Simulation summary

formula & case & theory & remark & result \\
\hline
an O vacancy holding one H in amorphous InGaZnO4 & mean over 4 sites with 3 In + 1 Ga around the site & HSE06 & a learned potential made the glass; not checked against measurements; the RPA puts such levels lower in energy; leaves out sites that trap nothing; some of its traps are shallow in r2SCAN, and may ionise in a larger cell & (-1/+1) defect level below the bottom of the conduction band -0.99 eV; +1/-1 defect level depth below the conduction band edge (positive = below E$_{C}$), after any hop to a lower-energy site in each charge state -1.15 eV \\
TMS-functionalized α-cristobalite SiO$_{2}$(101) with 2.4 O-TMS and 2.4 OH per nm² & O atom (in C2HF3O2; bonded to H and C) of reacted CF3COOH (turned into C3H4F3O2 (with CH3 from the slab, on Si)), adsorbed at a surface density of 0.61 × 10¹⁴ per cm² & HSE06 ΔSCF on r²SCAN+rVV10 geometries & its lab check passed, but had no case like this; one of several forms of this termination; other products may be lower & O 1s XPS binding energy referred to the vacuum level of the surface before adsorption and calibrated to a single measured peak 538.43 eV; binding energy offset of the oxygen 1s photoemission peak from the substrate's own peak 1.20 eV \\